Computed values

Calculations on a carbon–vacancy defect pair (C_As–v_As) in zinc-blende aluminium arsenide (ground-state structure at each charge state q) with HSE06 (remark: it may have changed its form; not checked against measurements) yield a formation energy relative to the unstrained crystal at -2% biaxial strain in the (001) plane, most stable orientation, defect charge 0 of -536 meV and a strain-induced shift in formation energy for the lowest-energy defect orientation, uniaxial stress along [110], -1% strain, q = 0 of -156 meV.